DFT results

ScTlSe2 in R-3m, -3.6% uniaxial strain along [0001] by DFT (PBE) → atomic volume 26.4 Å³ per atom